According to GGA-PBE, trigonal AuBiTe2 [No. 156] has a mass per unit volume of 7.325 g/cm3, a mean distance to the closest neighbouring atom of 2.862 angstrom, a unit-cell edge length a of 4.688 angstrom, a lattice constant c of 7.873 angstrom and an Au-site bond length averaged over the 4 nearest neighbours of 2.784 angstrom.